| Crystal | Case | Method | Remark | Result |
|---|---|---|---|---|
| amorphous In-Ga-Zn oxide (In:Ga:Zn = 1:3:6) | In atom (bonded to 6 O; 3.61 Å from the defect) at an O vacancy (charge +2; the missing O was bonded to 1 Ga and 3 Zn; nearest metals Zn at 1.7 Å, Ga at 2.3 Å, Ga at 2.6 Å, Zn at 2.8 Å and Zn at 2.8 Å) | HSE06 on r²SCAN geometries | such values missed their lab check, which had only other elements; a learned potential made the glass; includes a lasting rearrangement of the glass | ¹¹⁵In NQCC (C_Q) 247 MHz |
| a-InGaZnO (In:Ga:Zn = 4:1:1) | In atom (with a share of the trapped electrons; neighbours O at 2.09, 2.13 and 2.16 Å; nearest metal In at 2.85 Å; 2.69 Å from the defect) at interstitial H (charge -1; as a hydroxyl; nearest metals Ga at 2.4 Å, In at 2.7 Å, In at 2.7 Å, In at 2.9 Å and In at 3.1 Å) | HSE06 on r²SCAN geometries | such values missed their lab check, which had only other elements; a learned potential made the glass; metals trap two of the electrons, and in HSE06 such forms are almost never as stable as charge +1; includes a lasting rearrangement of the glass | ¹¹⁵In NQCC (C_Q) -335 MHz; asymmetry parameter η of the electric field gradient tensor 0.57 |
| a-InGaZnO (In:Ga:Zn = 3:2:1) | In atom (bonded to 6 O at 2.12 to 2.25 Å), defect-free, melt-quenched sample 4 | r²SCAN with semicore states | such values missed their lab check, which had only other elements; a learned potential made the glass | ¹¹⁵In NQCC (C_Q) -133 MHz |
| amorphous In-Ga-Zn oxide (In:Ga:Zn = 10:1:1) | In atom (bonded to 6 O; to 5 O without the defect; 2.86 Å from the defect) at interstitial H (charge -1; as a hydroxyl; nearest metals Ga at 2.5 Å, In at 2.7 Å, In at 2.9 Å, In at 2.9 Å and In at 2.9 Å) | LAK on r²SCAN geometries | such values missed their lab check, which had only other elements; a learned potential made the glass; metals trap two of the electrons, and in HSE06 such forms are almost never as stable as charge +1 | ¹¹⁵In NQCC (C_Q) -205 MHz |
| amorphous In-Zn-O with In:Zn = 1:2 | In atom (neighbours O at 2.04, 2.09, 2.09, 2.21 and 2.26 Å; nearest metal Zn at 2.94 Å; 2.78 Å from the defect) at interstitial H (charge +1; as a hydroxyl; nearest metals Zn at 2.3 Å, Zn at 2.4 Å, Zn at 2.5 Å, In at 2.6 Å and Zn at 2.7 Å) | DFT-r2SCAN | such values missed their lab check, which had only other elements; a learned potential made the glass; includes a lasting rearrangement of the glass; the sign means little, as η is near 1 | ¹¹⁵In NQCC (C_Q) 233 MHz; asymmetry parameter η of the electric field gradient tensor 0.98 |
| amorphous In-Zn oxide (In:Zn = 5:1) | In atom (bonded to 6 O at 2.06 to 2.30 Å), defect-free, quenched sample 6 | r²SCAN with semicore states | such values missed their lab check, which had only other elements; a learned potential made the glass | ¹¹⁵In NQCC (C_Q) -155 MHz |
| a-InGaZnO (In:Ga:Zn = 3:1:1) | In atom (bonded to 5 O; 3.31 Å from the defect) at interstitial H (charge -1; as H on metal; nearest metals In at 1.8 Å, In at 1.9 Å, In at 3.1 Å, In at 3.3 Å and Ga at 3.4 Å) | HSE06 on r²SCAN geometries | such values missed their lab check, which had only other elements; a learned potential made the glass; usually not the lowest form at this charge | ¹¹⁵In NQCC (C_Q) 243 MHz |
| InGaZnO<sub>4</sub> in a low-density amorphous state at 5.24 g/cm³ | In atom (with a share of the trapped electrons; neighbours O at 2.10, 2.17, 2.20, 2.24 and 2.32 Å; nearest metal In at 2.86 Å; 1.98 Å from the defect) at an O vacancy with one H 2.6 Å away (charge -1; as H on metal; the missing O was bonded to 2 In and 2 Zn; the metals nearest to the vacant site are In at 1.6 Å, In at 2.0 Å, Zn at 2.2 Å, Zn at 2.3 Å and Ga at 3.4 Å) | HSE06 on r²SCAN geometries | such values missed their lab check, which had only other elements; a learned potential made the glass; metals trap two of the electrons, and in HSE06 such forms are almost never as stable as charge +1 | ¹¹⁵In NQCC (C_Q) 191 MHz; asymmetry parameter η of the electric field gradient tensor 0.70 |